DFT results

We ran r2SCAN on ordered Ge1.5Sn0.5SiN4 in C2 (remark: doubtful: it includes the strain energy of another functional's geometry) and found that its Ge3Si3N8–Ge3Sn3N8 mixing energy (C2 endmembers as reference) is 17.59 meV/atom.